Computed values

zinc-blende ZnSe (F-43m), Gd on Zn's site; DD-RSH-CAM; d_min(Gd–Se), q = +1 2.68 Å; Gd displacement from the ideal lattice site, charge state +1 0.13 Å